Computed values

Q: What does DFT (r2SCAN) give for SrGaH5 (R32)?
A: The mass density is 3.51 g/cm3 and the crystal binding energy relative to isolated atoms is 2.61 eV per atom.

Q: What does r²SCAN+rVV10 give for KGeSb (P6_3mc)?
A: The mass density is 4.10 g/cm3, the energy above the lowest-energy combination of other phases is 46 meV/atom and the crystal binding energy relative to isolated atoms is 2.92 eV per atom.

Task: estimate the r²SCAN+rVV10 result for cesium rhodium selenide (CsRhSe2) (R-3m).
Answer: mass density 6.53 g/cm3, energy above the lowest-energy combination of other phases -9 meV/atom and crystal binding energy relative to isolated atoms 3.85 eV per atom

Q: What does DFT (r2SCAN) give for CsSnVO4 (P3m1)?
A: The mass density is 3.74 g/cm3, the energy above the lowest-energy combination of other phases is 13 meV/atom and the crystal binding energy relative to isolated atoms is 5.07 eV per atom.

Task: estimate the DFT (r2SCAN) result for Y2MgRu2 (I4/mmm).
Answer: mass density 6.38 g/cm3, energy above the lowest-energy combination of other phases 196 meV/atom, crystal binding energy relative to isolated atoms 4.60 eV per atom and DOS at the Fermi level 0.53 per eV per atom

Task: estimate the r²SCAN+rVV10 result for BaTeO3 (P21/m).
Answer: mass density 5.67 g/cm3, energy above the lowest-energy combination of other phases -23 meV/atom and crystal binding energy relative to isolated atoms 4.81 eV per atom

Q: What does DFT (r2SCAN) give for Ti2TcRu intermetallic (P4/mmm)?
A: The mass density is 8.39 g/cm3, the energy above the lowest-energy combination of other phases is 0 meV/atom, the crystal binding energy relative to isolated atoms is 6.18 eV per atom and the DOS at the Fermi level is 0.67 per eV per atom.

Q: What does r²SCAN+rVV10 give for CaBiS2Cl (C2/m)?
A: The mass density is 4.45 g/cm3, the energy above the lowest-energy combination of other phases is 21 meV/atom and the crystal binding energy relative to isolated atoms is 3.99 eV per atom.